First-principles data

monoclinic ZrO2 (P21/c), Ba on Zr's site, charge -1, spin 1/2, about C1 symmetry
functional: hybrid DFT (HSE06)
remark: this charge is never the stable one
spin population summed over all Ba atoms: 0.02 electrons
spin population summed over all O atoms: 1.01 electrons
spin population summed over all Zr atoms: -0.03 electrons

monoclinic HfO2 (P21/c), Ba on Hf's site next to interstitial H, charge 0, spin 1/2, about C1 symmetry
functional: hybrid DFT (HSE06)
remark: this charge is never the stable one
spin population summed over all Ba atoms: 0.02 electrons
spin population summed over all H atoms: 0.00 electrons
spin population summed over all Hf atoms: -0.03 electrons
spin population summed over all O atoms: 1.01 electrons